Task: estimate the DFT-r2SCAN result for trigonal ScCuS2 in P3m1, #156.
Answer: crystallographic density D_x 3.96 g/cc, energy relative to competing phases -30 meV/atom and crystal binding energy relative to isolated atoms 4.94 eV per atom